- ordered Cs0.5Rb0.5In0.5Ga0.5O2 (space group I-4), P = 3 GPa: HSE06 calculated Eg 4.05 eV
- Mo2Ru3Ag2Rh (space group Amm2): r2SCAN total EPC strength λ 0.528, electron mean free path λ (300 K) 4.748 nm